Simulation summary

compound, space group, functional, result
La5Sb4As, I4/mmm, r²SCAN+rVV10, "band centre from the Fermi level (filled shells, Sb 5p) -1.62 eV; electrons per atom (filled shells, As 4s) 1.6; band centre from the Fermi level (filled shells, As 4s) -9.69 eV; electrons per atom (filled shells, As 4p) 3.9; band centre from the Fermi level (filled shells, As 4p) -1.68 eV"
Ba2LaSe3, P-3m1, r²SCAN+rVV10, "band centre from the Fermi level (filled shells, Se 4p) -3.76 eV"
La₆Bi₃Sb₂Se, "C2/m, No. 12", r²SCAN+rVV10, "band centre from the Fermi level (filled shells, Se 4p) -4.06 eV"
Y2RhAs2, P63/mmc, r2SCAN, "band centre from the Fermi level (filled shells, As 4p) -2.86 eV"
Ag₄SbSe₄, "C2/m, No. 12", r²SCAN+rVV10, "band centre from the Fermi level (filled shells, Se 4p) -3.07 eV"
GaNbS₂, "P6̄m2, No. 187", r2SCAN, "band centre from the Fermi level (filled shells, S 3p) -4.35 eV"
InTaSe₂, "P6̄m2, No. 187", r2SCAN, "band centre from the Fermi level (filled shells, Se 4p) -3.77 eV"
Sc₄Nb₂Si₃C₃, "C2/c, No. 15", r2SCAN, "band centre from the Fermi level (filled shells, C 2p) -3.05 eV"
ordered YAs₀.₇₅P₀.₂₅, "Cmmm, No. 65", r2SCAN, "band centre from the Fermi level (filled shells, P 3p) -2.34 eV"
Cu₃TeS₄, "Pmn2₁, No. 31", r2SCAN, "band centre from the Fermi level (filled shells, S 3p) -3.90 eV"
La₆Bi₃Te₂Se, "C2/m, No. 12", r²SCAN+rVV10, "band centre from the Fermi level (filled shells, Bi 6p) -2.31 eV; electrons per atom (filled shells, Te 5s) 1.6; band centre from the Fermi level (filled shells, Te 5s) -12.16 eV; electrons per atom (filled shells, Te 5p) 4.4; band centre from the Fermi level (filled shells, Te 5p) -3.96 eV; electrons per atom (filled shells, Se 4p) 4.5"
Y6PSe3S2, C2/m, r2SCAN, "band centre from the Fermi level (filled shells, S 3p) -5.61 eV"
Na4Np3TiS8, R-3m, r2SCAN, "band centre from the Fermi level (filled shells, S 3p) -3.50 eV"
Y₈P₃Te₃S, "R3̄m, No. 166", r²SCAN+rVV10, "band centre from the Fermi level (filled shells, Te 5p) -4.07 eV; electrons per atom (filled shells, S 3p) 4.7; band centre from the Fermi level (filled shells, S 3p) -5.23 eV"
KAgPuTeSe2, P21/m, r²SCAN+rVV10, "band centre from the Fermi level (filled shells, Se 4p) -2.31 eV"
La₂W₂C₃, "C2/m, No. 12", r2SCAN, "band centre from the Fermi level (filled shells, C 2p) -3.43 eV"